Computed values

formula & space group & functional & E_f [eV/atom] \\
\hline
LiLa3SnS7 & P6_3, #173 & r²SCAN & -1.93 \\